Calculated properties

SnCsICl₂ (#123) was studied in DFT (PBE), where its hole mass (harmonic mean over directions) equals 0.077 m_e, its shear modulus (Hill average) equals 8.87 GPa, its Young's modulus (Hill average) equals 23.18 GPa, its elastic constant C11 equals 45.66 GPa, its elastic constant C12 equals 11.71 GPa and its elastic constant C13 equals 6.22 GPa.

TiRuRhCo (Pmmm) was studied in DFT (LDA) (remark: doubtful: it includes the strain energy of another functional's geometry), where its energy of formation equals -0.38 eV/atom.

An atomically thin sheet of Al₂SeS (two layers, parallel, Se over a hollow) was studied in SevenNet-l3i5+D3(BJ) (machine-learned potential), where its binding energy of the two layers equals 0.206 J/m².

Within vdW-DF-cx, HfZrTi2N2 (P21) (2 + 2 superlattice) is found to have a volume of 13.9 Å³/atom.

MnFe3Pt2Ni2 (Amm2) was studied in DFT (PBEsol), where its volume equals 12.4 Å³/atom.

CrAlTa₂Ti₄C₄ (#164) (2 + 2 superlattice) was studied in DFT (PBEsol), where its density equals 7.549 g/cm³, its mean distance to the nearest neighbour equals 2.226 Å, its lattice constant a equals 3.065 Å, its lattice constant c equals 36.80 Å, its mean distance from Al to its 12 nearest neighbours equals 2.956 Å and its mean distance from Cr to its 12 nearest neighbours equals 2.896 Å.

Within DFT (r2SCAN), ZnHgSeS (#156) is found to have a density of 6.438 g/cm³, a mean distance to the nearest neighbour of 2.421 Å, a lattice constant a of 4.083 Å, a lattice constant c of 6.734 Å and a mean distance from S to its 4 nearest neighbours of 2.497 Å.

Within DFT (PBEsol), ReWNb (#65) (1 + 1 superlattice) is found to have a theoretical band gap of 0.00 eV.